First-principles data

Q: What does r2SCAN+rVV10 give for Sc-substituted polar orthorhombic Hf₀.₂₅Zr₀.₇₅O₂ with Sc on 12.5% of cation sites and 3.12% of the O sites vacant to compensate it (zero external stress, single Zr₂₁Hf₇Sc₄O₆₂ SQS cell, concerted ferroelectric switching via tetragonal geometry)?
A: The mean anion displacement relative to the cations is 0.452 Å and the path-averaged effective charge of an anion is -1.97 e.

Task: estimate the r2SCAN+rVV10 result for polar orthorhombic (Pca21) HfO2 with Ti on 12.5% of the cation sites ((001) film at -2% biaxial strain, one quasi-random Hf28Ti4O64 cell, uniform polarization reversal with oxygen crossing the cation planes, through Pbcm).
Answer: mean anion displacement relative to the cations 0.662 Å and path-averaged effective charge of an anion -1.97 e

Q: What does r2SCAN+rVV10 give for Ca-substituted polar orthorhombic HfO₂ with Ca on 6.25% of cation sites and 3.12% of the O sites vacant to compensate it (Hf₃₀Ca₂O₆₂ SQS (one configuration), (111) film strained biaxially by +2%, collective polarization reversal with role reversal of polar and spacer layers)?
A: The mean anion displacement relative to the cations is 0.439 Å and the path-averaged effective charge of an anion is -1.95 e.

Task: estimate the r2SCAN+rVV10 result for polar orthorhombic (Pca21) ZrO2 with Zn on 6.25% of the cation sites and Mo on 6.25% of the cation sites (stress-free, one quasi-random Zr28Zn2Mo2O64 cell, uniform polarization reversal with oxygen crossing the cation planes, through Pbcm).
Answer: mean anion displacement relative to the cations 0.724 Å and path-averaged effective charge of an anion -1.99 e

Task: estimate the r2SCAN+rVV10 result for Na and In co-doped wurtzite ZnO (4.17% and 4.17% of cation sites, respectively) (σ = 0, Zn₄₄Na₂In₂O₄₈ SQS (one configuration), homogeneous P reversal, wurtzite → h-BN-like → inverted wurtzite).
Answer: mean anion displacement relative to the cations 1.237 Å and path-averaged effective charge of an anion -2.00 e

Q: What does r2SCAN+rVV10 give for ZrO₂ in the polar orthorhombic Pca2_1 structure with La replacing 3.12% and Sc replacing 3.12% of the cations, charge-balanced by vacancies on 1.56% of the O sites (no applied stress, one quasirandom Zr₃₀LaScO₆₃ supercell, single-domain homogeneous reversal, Pbcm-mediated, O crossing from one side of the cation planes to the other)?
A: The mean anion displacement relative to the cations is 0.698 Å and the path-averaged effective charge of an anion is -2.02 e.

Q: What does r2SCAN+rVV10 give for polar orthorhombic (Pca21) Hf0.25Zr0.75O2 with La on 12.5% of the cation sites and compensating vacancies on 3.12% of the O sites (stress-free, one quasi-random Zr21Hf7La4O62 cell, uniform polarization reversal with oxygen crossing the cation planes, through Pbcm) (remark: the polar phase is strongly distorted; includes an atom's hop to another site)?
A: The mean anion displacement relative to the cations is 0.851 Å and the path-averaged effective charge of an anion is -1.99 e.

Task: estimate the r2SCAN+rVV10 result for o-HfO₂ (Pca2₁, polar) with 3.12% of O sites vacant and uncompensated ((111) film strained 0% biaxially, Hf₃₂O₆₂ model cell, polarization reversed uniformly by way of the tetragonal structure).
Answer: mean anion displacement relative to the cations 0.603 Å and path-averaged effective charge of an anion -1.94 e

Task: estimate the r2SCAN+rVV10 result for Hf₀.₅Zr₀.₅O₂:(Sc,Mo) in the polar Pca2₁ phase, on 12.5% and 6.25% of cation sites respectively (no applied stress, one quasirandom Hf₁₃Zr₁₃Sc₄Mo₂O₆₄ supercell, single-domain homogeneous reversal, Pbcm-mediated, O crossing from one side of the cation planes to the other).
Answer: mean anion displacement relative to the cations 0.729 Å and path-averaged effective charge of an anion -2.04 e

Q: What does r2SCAN+rVV10 give for polar orthorhombic (Pca21) ZrO2 with Gd on 12.5% of the cation sites and F on 6.25% of the anion sites (stress-free, one quasi-random Zr28Gd4O60F4 cell, uniform polarization reversal with oxygen crossing the cation planes, through Pbcm)?
A: The mean anion displacement relative to the cations is 0.732 Å and the path-averaged effective charge of an anion is -1.88 e.

Q: What does r2SCAN+rVV10 give for HfO₂:(La,P) in the polar Pca2₁ phase, on 3.12% and 3.12% of cation sites respectively (no applied stress, one quasirandom Hf₃₀LaPO₆₄ supercell, single-domain homogeneous reversal, Pbcm-mediated, O crossing from one side of the cation planes to the other)?
A: The mean anion displacement relative to the cations is 0.749 Å and the path-averaged effective charge of an anion is -2.06 e.

Task: estimate the r2SCAN+rVV10 result for ZrO₂:(Ba,W) in the polar Pca2₁ phase, on 6.25% and 6.25% of cation sites respectively (zero external stress, single Zr₂₈Ba₂W₂O₆₄ SQS cell, concerted ferroelectric switching via tetragonal geometry) (remark: the tetragonal structure is distorted).
Answer: mean anion displacement relative to the cations 0.442 Å and path-averaged effective charge of an anion -1.96 e

Q: What does r2SCAN+rVV10 give for Mg-substituted polar orthorhombic HfO₂ with Mg on 6.25% of cation sites and 3.12% of the O sites vacant to compensate it (film orientation (001), biaxial strain -2%, one Hf₃₀Mg₂O₆₂ SQS, switching path: uniform, via Pbcm, oxygen through the cation planes)?
A: The mean anion displacement relative to the cations is 0.734 Å and the path-averaged effective charge of an anion is -1.96 e.

Task: estimate the r2SCAN+rVV10 result for Ce-doped polar orthorhombic Hf₀.₅Zr₀.₅O₂ (Pca2₁) with Ce on 12.5% of cation sites ((111) film with εxx = εyy = 0% in the film plane, one Hf₁₄Zr₁₄Ce₄O₆₄ SQS supercell, all polar units switched together via the tetragonal phase).
Answer: mean anion displacement relative to the cations 0.537 Å and path-averaged effective charge of an anion -1.94 e

Task: estimate the r2SCAN+rVV10 result for HfO₂:(Y,W) in the polar Pca2₁ phase, on 12.5% and 6.25% of cation sites respectively (no applied stress, one quasirandom Hf₂₆Y₄W₂O₆₄ supercell, single-domain homogeneous reversal, Pbcm-mediated, O crossing from one side of the cation planes to the other).
Answer: mean anion displacement relative to the cations 0.728 Å and path-averaged effective charge of an anion -2.05 e

Q: What does r2SCAN+rVV10 give for HfO₂:(Y,Mo) in the polar Pca2₁ phase, on 6.25% and 3.12% of cation sites respectively (no applied stress, one quasirandom Hf₂₉Y₂MoO₆₄ supercell, single-domain homogeneous reversal, Pbcm-mediated, O crossing from one side of the cation planes to the other)?
A: The mean anion displacement relative to the cations is 0.695 Å and the path-averaged effective charge of an anion is -2.04 e.

Task: estimate the r2SCAN+rVV10 result for Ba-substituted polar orthorhombic Hf₀.₇₅Zr₀.₂₅O₂ with Ba on 3.12% of cation sites and 1.56% of the O sites vacant to compensate it (zero external stress, one special quasi-random Hf₂₃Zr₈BaO₆₃ cell, domain-wall-free switching with interchange of the spacer and polar layers).
Answer: mean anion displacement relative to the cations 0.535 Å and path-averaged effective charge of an anion -1.95 e

Q: What does r2SCAN+rVV10 give for Gd-substituted polar orthorhombic Hf₀.₅Zr₀.₅O₂ with Gd on 12.5% of cation sites and 3.12% of the O sites vacant to compensate it (film orientation (001), biaxial strain +2%, one Hf₁₄Zr₁₄Gd₄O₆₂ SQS, switching path: uniform, via Pbcm, oxygen through the cation planes)?
A: The mean anion displacement relative to the cations is 0.771 Å and the path-averaged effective charge of an anion is -2.06 e.

Q: What does r2SCAN+rVV10 give for polar orthorhombic (Pca21) ZrO2 with La on 6.25% of the cation sites and compensating vacancies on 1.56% of the O sites ((111) film at -3% biaxial strain, one quasi-random Zr30La2O63 cell, uniform polarization reversal with the polar and spacer layers swapping roles)?
A: The mean anion displacement relative to the cations is 0.548 Å and the path-averaged effective charge of an anion is -1.98 e.

Task: estimate the r2SCAN+rVV10 result for anion-doped polar o-Hf₀.₅Zr₀.₅O₂ with 3.12% of the anion sites occupied by N and 1.56% of the O sites vacant as charge compensation ((111) film with εxx = εyy = +2% in the film plane, one Hf₁₆Zr₁₆O₆₁N₂ SQS supercell, all polar units switched together via the tetragonal phase).
Answer: mean anion displacement relative to the cations 0.495 Å and path-averaged effective charge of an anion -1.95 e

Q: What does r2SCAN+rVV10 give for wurtzite ZnO doped with Si (2.08% of cation sites), charge-compensated by cation vacancies (2.08% of cation sites) (σ = 0, Zn₄₆SiO₄₈ SQS (one configuration), homogeneous P reversal, wurtzite → h-BN-like → inverted wurtzite)?
A: The mean anion displacement relative to the cations is 1.248 Å and the path-averaged effective charge of an anion is -1.99 e.

Q: What does r2SCAN+rVV10 give for polar orthorhombic (Pca21) Hf0.75Zr0.25O2 with Ca on 3.12% of the cation sites and compensating vacancies on 1.56% of the O sites (stress-free, one quasi-random Hf23Zr8CaO63 cell, uniform polarization reversal through the tetragonal structure)?
A: The mean anion displacement relative to the cations is 0.535 Å and the path-averaged effective charge of an anion is -1.96 e.

Q: What does r2SCAN+rVV10 give for polar orthorhombic (Pca21) HfO2 with La on 6.25% of the cation sites and compensating vacancies on 1.56% of the O sites ((111) film at +2% biaxial strain, one quasi-random Hf30La2O63 cell, uniform polarization reversal with the polar and spacer layers swapping roles)?
A: The mean anion displacement relative to the cations is 0.446 Å and the path-averaged effective charge of an anion is -1.94 e.

Task: estimate the r2SCAN+rVV10 result for HfO₂:(La,Ta) in the polar Pca2₁ phase, on 6.25% and 6.25% of cation sites respectively (Hf₂₈La₂Ta₂O₆₄ SQS (one configuration), (001) film strained biaxially by -2%, collective polarization reversal with role reversal of polar and spacer layers).
Answer: mean anion displacement relative to the cations 0.588 Å and path-averaged effective charge of an anion -2.03 e

Task: estimate the r2SCAN+rVV10 result for polar orthorhombic (Pca21) Hf0.5Zr0.5O2 with Se on 1.56% of the anion sites (stress-free, one quasi-random Hf16Zr16O63Se cell, uniform polarization reversal through the tetragonal structure) (remark: the tetragonal structure is distorted).
Answer: mean anion displacement relative to the cations 0.590 Å and path-averaged effective charge of an anion -1.96 e

Task: estimate the r2SCAN+rVV10 result for Hf₀.₅Zr₀.₅O₂ (Pca2₁) ((101) film with εxx = εyy = +1% in the film plane, one Hf₁₆Zr₁₆O₆₄ SQS supercell, all polar units switched together via the tetragonal phase).
Answer: mean anion displacement relative to the cations 0.556 Å and path-averaged effective charge of an anion -1.95 e

Q: What does r2SCAN+rVV10 give for wz-GaN with a cation-site In concentration of 16.7% ((0001) film, +3% biaxial strain, Ga₄₀In₈N₄₈ SQS cell, homogeneous polarization switching via the h-BN-like structure)?
A: The mean anion displacement relative to the cations is 1.188 Å and the path-averaged effective charge of an anion is -3.08 e.